DFT results

KAuS5 in Ibam, #72, Cl_S center, 8j site at (0.07, 0.16, 0); r2SCAN with HSE06 band edges; zero phonon line (hole capture at charge -1) 1.69 eV; relaxation energy (hole capture at charge -1) 0.57 eV; mean phonon energy (hole capture at charge -1) 11 meV; lower bound on the Huang Rhys factor (hole capture at charge -1) 53.7; classical barrier to nonradiative capture (hole capture at charge -1) 0.56 eV; emission peak if radiative (hole capture at charge -1) 1.13 eV
(103)-oriented GdCu2Si2 surface in I4/mmm, #139, Cu termination above Si; r2SCAN meta-GGA; tensile surface stress averaged over directions 0.4 N/m